Simulation summary

monoclinic bismuth orthoborate (BiBO$_3$) [#14], silicon substitutional on boron (SiB) by r2SCAN with HSE06 band edges → no. of unpaired e⁻ (charge +1) 0.00, no. of unpaired e⁻ (charge 0) 1, no. of unpaired e⁻ (charge -1) 0.00
tetragonal CsNa$_8$B$_{21}$O$_{36}$ [#82], barium substitutional on cesium (BaCs) by r2SCAN with HSE06 band edges → no. of unpaired e⁻ (charge +1) 0.00, no. of unpaired e⁻ (charge 0) 1, no. of unpaired e⁻ (charge -1) 0.00